Compound	Space group	System	Functional	Theoretical Eg [eV]
K₄Na₂SbBi	P6̄m2	-1.2% axial strain in the [11̄00] direction	GW (G0W0@HSE06)	0.89